Calculated properties

ScBiO3 (space group Pnma) was studied in HSE06, where its computed least direct gap equals 4.06 eV, its computed band gap with spin-orbit coupling equals 3.62 eV and its computed least direct gap with spin-orbit coupling equals 3.77 eV.
K8O3Br2 (space group C2/m) was studied in HSE06, where its computed least direct gap equals 2.12 eV and its computed band gap with spin-orbit coupling equals 2.09 eV.
Within r²SCAN+rVV10, C26H24Cl6N2O2Pt (space group P-1) is found to have a computed least direct gap of 2.16 eV and a computed band gap with spin-orbit coupling of 2.16 eV.
Within HSE06, C10H10Cl4N4Zn (space group C2/c) is found to have a computed least direct gap of 4.69 eV and a computed band gap with spin-orbit coupling of 4.69 eV.
Cs2Tl2HgSe4 (space group P-1) was studied in r²SCAN+rVV10, where its computed least direct gap equals 1.40 eV and its computed band gap with spin-orbit coupling equals 1.34 eV.
As measured, Pb3O4 (red lead, P42/mbc) has a band gap of 2.14 eV. Within HSE06, Pb3O4 (space group Pbam) is found to have a computed least direct gap of 2.57 eV, a computed band gap with spin-orbit coupling of 1.82 eV and a computed least direct gap with spin-orbit coupling of 2.54 eV.
PtCoSbO6 (space group P-31c) was studied in HSE06, where its computed least direct gap equals 1.11 eV.
PtAgH2Cl8 (space group C2/m) was studied in HSE06, where its computed least direct gap equals 1.23 eV and its computed band gap with spin-orbit coupling equals 1.13 eV.
AuCl (space group I41/amd) was studied in HSE06, where its computed least direct gap equals 2.14 eV, its computed band gap with spin-orbit coupling equals 1.78 eV and its computed least direct gap with spin-orbit coupling equals 1.78 eV.
Within HSE06, CsNBr (space group P-3m1) is found to have a computed least direct gap of 5.45 eV, a computed band gap with spin-orbit coupling of 5.20 eV and a computed least direct gap with spin-orbit coupling of 5.33 eV.
Bi2Na2KCs3 (space group P3m1) was studied in HSE06, where its computed least direct gap equals 0.54 eV and its computed band gap with spin-orbit coupling equals 0.00 eV.
Within HSE06, GaPuCl5 (space group C2/c) is found to have a computed least direct gap of 0.87 eV.
Li3MoO4 (space group Pmmn) was studied in HSE06, where its computed least direct gap equals 1.42 eV.
Within HSE06, KSrCdBr5 (space group C2/c) is found to have a computed least direct gap of 4.56 eV and a computed band gap with spin-orbit coupling of 4.46 eV.
Hg4SiS6 (space group Cc) was studied in r2SCAN, where its computed least direct gap equals 0.74 eV and its computed band gap with spin-orbit coupling equals 0.70 eV.
BaLi4B2N4 (space group P-1) was studied in r2SCAN, where its computed least direct gap equals 4.02 eV.
Mn2EuSb2 (space group P-3m1) was studied in HSE06, where its computed least direct gap equals 1.58 eV.
InLaGeSe4 (space group P21) was studied in r²SCAN+rVV10, where its computed least direct gap equals 1.32 eV.
YHPo (space group P-6m2) was studied in HSE06, where its computed least direct gap equals 2.17 eV, its computed band gap with spin-orbit coupling equals 1.49 eV and its computed least direct gap with spin-orbit coupling equals 1.58 eV.
Within r²SCAN+rVV10, P15H (space group P-1) is found to have a computed least direct gap of 1.87 eV.
SnAcTlCl6 (space group P42nm) was studied in r²SCAN+rVV10, where its computed least direct gap equals 3.78 eV and its computed band gap with spin-orbit coupling equals 3.57 eV.
Within r2SCAN, YBaON (space group Pca21) is found to have a computed least direct gap of 2.27 eV.
Within HSE06, HgAgCs2F6 (space group I4/mmm) is found to have a computed least direct gap of 2.30 eV and a computed band gap with spin-orbit coupling of 2.21 eV.
NaErS2O8 (space group P21/m) was studied in r2SCAN (remark: 4f levels left out), where its computed least direct gap equals 6.67 eV.
Mg7Cu2O9 (space group P-1) was studied in HSE06, where its computed least direct gap equals 3.65 eV.
swedenborgite Be4NaSbO7 was studied in HSE06, where its computed least direct gap equals 5.71 eV, its computed band gap with spin-orbit coupling equals 5.72 eV and its computed least direct gap with spin-orbit coupling equals 5.72 eV.
AgPN2 (space group I-42d) was studied in GW (G0W0@r²SCAN), where its computed least direct gap equals 4.25 eV, its quasiparticle weight at valence top equals 0.79, its quasiparticle weight at conduction bottom equals 0.82, its computed band gap with spin-orbit coupling equals 3.41 eV and its computed least direct gap with spin-orbit coupling equals 4.15 eV.
Cs2Ag2BaI6 (space group C2/m) was studied in r²SCAN+rVV10, where its computed least direct gap equals 3.07 eV and its computed band gap with spin-orbit coupling equals 2.84 eV.
Within HSE06, CuRb2ClF3 (space group Aea2) is found to have a computed least direct gap of 5.08 eV.
Within HSE06, Rb3PuF6 (space group C2) is found to have a computed least direct gap of 3.37 eV.
V2ThHgO8 (space group I-4m2) was studied in HSE06, where its computed least direct gap equals 4.12 eV, its computed band gap with spin-orbit coupling equals 4.09 eV and its computed least direct gap with spin-orbit coupling equals 4.11 eV.
Within HSE06, Zn2SeO3F2 (space group Pnma) is found to have a computed least direct gap of 6.19 eV and a computed band gap with spin-orbit coupling of 6.18 eV.